Crystal  Symmetry  Case  Functional  Remark  Result
Fr$_2$H$_6$Pd  Fm-3m, cubic  under 3 GPa pressure  r2SCAN meta-GGA  -  average volume per atom 18.3 Å³/atom
RbNiPF6  P3  -  r2SCAN meta-GGA  -  largest atomic spin magnetic moment 1.670 μ_B
CdPb$_4$SnTe$_6$  P-3m1, trigonal  -  r2SCAN meta-GGA  doubtful  electron band mass 0.13 m₀
Ga2MoWO8F2  P-4m2  -1.6% uniaxial strain along [100]  r2SCAN meta-GGA  -  lowest zone-center optical phonon frequency (negative if imaginary) -92.57 cm^-1
MgAgSe2O6  C2/m  +2.4% uniaxial strain along [100], other dimensions held  r2SCAN meta-GGA  -  lowest zone-center optical phonon frequency (negative if imaginary) 100.5 cm^-1
ordered Ga$_{0.25}$In$_{0.75}$As$_{0.75}$Sb$_{0.25}$  P3m1, trigonal  -  GGA-PBEsol  -  average volume per atom 28.4 Å³/atom
Cd3ZnTe4  Cm  -  HSE06 hybrid DFT  -  formation energy from the elements -0.59 eV/atom
Co$_2$NiPt  I4/mmm, tetragonal  -  GGA-PBEsol  -  electronic DOS in a window of about ±0.2 eV centered on the Fermi energy 1.089 states/eV per atom; mean Fermi speed 3.080 10⁵ m/s; spin polarization near E$_F$ -68.19 %; Voigt–Reuss–Hill shear modulus 114.6 GPa; aggregate Young's modulus Y (VRH) 297.1 GPa; elastic stiffness coefficient c$_{11}$ 340.0 GPa
InAlTe3  R32  -  r2SCAN meta-GGA  -  mass density 5.836 g/cm³; average nearest-neighbor distance 2.837 Å; lattice parameter a 7.266 Å; cell parameter along the c axis 19.59 Å; mean distance d$_{avg}$ of the 4 nearest atoms from the Te site 2.904 Å
ClHLu  R-3m, rhombohedral  -  rev-vdW-DF2  -  electronic DOS in a window of about ±0.2 eV centered on the Fermi energy 0.147 states/eV per atom
AuC$_2$GaTi$_4$  P-6m2, hexagonal  -  GGA-PBEsol  without LO-TO splitting  ω$_{max}$(Γ) 648 cm^-1
CuGePS  R3m, rhombohedral  -  r²SCAN+rVV10  doubtful: the gap is so narrow that the bands may be crossed or inverted  theoretical minimum direct energy gap 0.072 eV
RbKSb2F8  C2  -  r²SCAN+D3(BJ)  -  electron band mass 1.43 m₀
S$_2$SnTe$_2$Ti  P3m1, trigonal  -  rVV10  -  formation energy from the elements -0.57 eV/atom
AgCs$_3$Rb$_2$Sb$_2$  R-3m, rhombohedral  -  GGA-PBEsol  -  bulk elastic modulus 15 GPa
HfN$_2$Zn  R-3m, rhombohedral  -  M06  -  theoretical minimum direct energy gap 4.614 eV
La$_6$MoO$_{12}$  R-3, rhombohedral  under 2 GPa pressure  DFT-LDA  -  theoretical minimum direct energy gap 2.483 eV
H$_2$LaO$_2$Y  P-4m2, tetragonal  periodic 1/1 multilayer  r²SCAN+D3(BJ)  -  average volume per atom 13.6 Å³/atom
In4Al3Sb7  R3m  -  HSE06 hybrid DFT  -  formation energy from the elements -0.23 eV/atom
O$_5$SrTeZn  C2/c, monoclinic  -  AM05+U  -  electron band mass 0.36 m₀
2H-silver aluminate  -  -  TPSS  -  theoretical minimum direct energy gap 2.576 eV
C$_4$Hf$_3$V  Pm-3m, cubic  -  DFT-LDA  -  average volume per atom 11.2 Å³/atom
MnRh2Al3  P4/mmm  +1.5% biaxial strain in the (001) plane  HSE06 hybrid DFT  -  electronic DOS in a window of about ±0.2 eV centered on the Fermi energy 0.229 states/eV per atom; spin polarization near E$_F$ -21.78 %; largest atomic spin magnetic moment 3.744 μ_B; strain energy 4.838 meV atom⁻¹; half-trace of the in-plane stress tensor (compression negative) 3.353 GPa
stannite-type CdCu$_2$GeTe$_4$  -  -1.6% uniaxial deformation along [001]  HSE06 hybrid DFT  -  theoretical bandgap energy 0.72 eV
Ta2Fe  P-3m1  at 2.5 GPa  SevenNet-l3i5 (machine-learned potential)  without LO-TO splitting  ω$_{max}$(Γ) 251 cm^-1
RbScTe$_2$  R-3m, rhombohedral  [1-100] axis strained by +1%, remaining dimensions unchanged  PET-OMat-S (machine-learned potential)  -  strain energy 0.559 meV atom⁻¹; uniaxial normal stress (compression negative) 0.515 GPa
AlBGaSb$_3$  Imm2, orthorhombic  -  rSCAN  doubtful: it includes the strain energy of another functional's geometry  formation energy from the elements 0.07 eV/atom
GaK$_2$O$_4$Y  P2/m, monoclinic  -  HISS+SOC  -  bulk elastic modulus 108 GPa
Pt$_2$ScSrZn  I-4m2, tetragonal  -  BEEF-vdW  -  average volume per atom 22.1 Å³/atom
HgSc4As4Se  R3m  uniaxially strained by +3% along [11-20]  r2SCAN meta-GGA  -  average volume per atom 28.6 Å³/atom
Hg$_3$MgS$_5$SeZn$_2$  Cm, monoclinic  -  HSE06 hybrid DFT  -  theoretical bandgap energy 1.38 eV
Au$_2$In$_3$Sn  P-4m2, tetragonal  -  HSE06 hybrid DFT  -  average volume per atom 24.2 Å³/atom